Simulation summary

crystal & space group & case & theory & ionization energy (IE) calculated with the DD-RSH-CAM hybrid functional [eV] & electron affinity χ calculated with DD-RSH-CAM [eV] \\
\hline
I1 La1 O3 Pb2(0 0 1) surface & Pmma & - & DD-RSH-CAM, with the vacuum from r2SCAN+rVV10 & 5.06 & 1.38 \\
HgZn3S4 & I-42m & (110) surface & DD-RSH-CAM, with the vacuum from r2SCAN+rVV10 & 6.93 & 3.95 \\
TlAlO2 & I-42d & (110) surface & DD-RSH-CAM, with the vacuum from r2SCAN & 6.43 & 1.99 \\
Al1 P4 Si2 Tl1(0 0 1) surface & P$\bar{4}$2m & - & DD-RSH-CAM, with the vacuum from r2SCAN+rVV10 & 4.30 & 2.78 \\
Ge1 S6 Sn2(0001) surface & P$\bar{3}$1m & against: Si & DD-RSH-CAM, with the vacuum from r2SCAN+rVV10 & 7.37 & 4.99 \\
Ba2 C6 Cs2 Mg3 O18(0001) surface & R$\bar{3}$ & - & DD-RSH-CAM, with the vacuum from r2SCAN+rVV10 & 5.18 & -2.97 \\